Computed values

V₈O₇F₂ in R3̄m, No. 166 / r2SCAN+U+rVV10 / D_calc: 5.28 g/cc / energy relative to competing phases: 26 meV/atom
VCoOsZn in P4/nmm, No. 129 / r²SCAN / D_calc: 12.01 g/cc / cohesive energy per atom: 4.92 eV per atom / N(EF): 0.19 per eV per atom